First-principles data

Calculations on nitrogen occupying interstitial sites at the (110) twin boundary of MnP-structured NiSi (areal solute density 1.47 atoms/nm²) with r2SCAN meta-GGA yield a shortest nitrogen-silicon distance of 1.76 Å, a shortest nitrogen-nickel distance of 1.95 Å, a QTAIM (Bader) atomic charge of the N solute of -2.23 e and a normal expansion relative to the clean grain boundary of 0.09 Å.